Calculated properties

Crystal & Space group & System & Functional & Remark & Result \\
\hline
Co1 Ge2 I6 & C2/m, #12 & - & r2SCAN+rVV10 & - & largest on-site spin moment 2.530 μB \\
Hg2 Se1 Te1 & I4̄2d, #122 & - & PBEsol & without LO-TO splitting & ω_max(Γ) 166 cm^-1 \\
Sr3GeO & Pm-3m & on the lattice of Ca3GeO & SOGGA & - & wavenumber of the lowest-lying optical phonon at the Brillouin zone centre (negative if imaginary) 57.82 cm^-1 \\
CuAgSO4 & I-4 & - & MACE-MPA-0 (machine-learned potential) & - & cell volume per atom 14 Å^3/atom \\
MnCo3B2 & Fmm2 & - & HSE06 & - & cell volume per atom 9 Å^3/atom \\
Al3 In2 N5 & R3m, #160 & under biaxial strain of +2% in the (0001) plane & PBEsol & doubtful & static relative permittivity 11 \\
Al1 O3 Sc1 & P2₁/m, #11 & - & PBEsol & - & wavenumber of the lowest-lying optical phonon at the Brillouin zone centre (negative if imaginary) 121.7 cm^-1; average high-frequency dielectric constant 3.569; direction-averaged n(0) 1.889 \\
Al4 Cu2 Rh1 & Cmmm, #65 & - & LDA & - & cell volume per atom 14 Å^3/atom \\
TeBr3 & Cm & at 0.5 GPa & r2SCAN+D4 & - & calculated Eg^dir 2.323 eV \\
VFe4Pd & F-43m & - & vdW-DF-cx & doubtful: it includes the strain energy of another functional's geometry & ΔHf 0.0 eV/atom \\
C6 Hf2 Ta3 W1 & P3̄m1, #164 & - & HSE06 & doubtful: it includes the strain energy of another functional's geometry & ΔHf -0.7 eV/atom \\
Cu1 La1 S2 & P3m1, #156 & +2.25% [0001]/[11̄00] shear strain & PBEsol & without LO-TO splitting & ω_max(Γ) 325 cm^-1 \\